compound; symmetry; system; theory; remark; ΔEf [eV]
SrCu3; C2/m; neutral N interstitial, 36-atom cell, Sr-rich; BEEF-vdW; doubtful: it includes the strain energy of another functional's geometry; 0.47
ordered In0.375Ga0.5Al0.125P; Pm; neutral P vacancy (VP) (site 2 of 8), pure-element reservoirs, 32-atom supercell; PBEsol; -; 3.59
MgLuAlO4; R3m; neutral O vacancy (next to 1 Al), 28-atom cell, from the pure elements; r2SCAN+D4; -; 7.16
Pd8InSn2; Immm; neutral antisite Pd on the Sn sublattice (PdSn), pure-element reservoirs, 33-atom supercell; rev-vdW-DF2; doubtful: it includes the strain energy of another functional's geometry; 1.73